DFT results

1. clean, distorted cubic TaN(100) surface, surface Ta atom (bonded to H and 4 N, and to Si of the adsorbate; 0.5 Å below the adsorbate-free surface's top heavy atom; one of 2 alike) beside reacted SiH3 (split into SiH (on N and Ta) and 2 × H (on Ta)), coverage 0.65 per nm²: r2SCAN+rVV10 (remark: the thin slab distorts; the surface is metastable, as it has a lower form; other products may be lower) Ta-H bond distance 1.81 Å, Ta-N bond length (min) 2.26 Å, d_max(Ta–N) 2.33 Å, distance from surface Ta to the bonded Si atom of the adsorbate 2.54 Å